First-principles data

At the SevenNet-l3i5+D3(BJ) (machine-learned potential) level, Li4Ge2S5O (Cm, #8) (remark: doubtful: it includes the strain energy of another functional's geometry) shows a ΔE_mix vs. Imm2 Li2GeO3 and Imm2 Li2GeS3 of 68.23 meV/atom.

According to PBEsol+D3, Li4Ge2S3O3 (P1, #1) (remark: doubtful: it includes the strain energy of another functional's geometry) has a ΔE_mix vs. Imm2 Li2GeO3 and Imm2 Li2GeS3 of 115.3 meV/atom.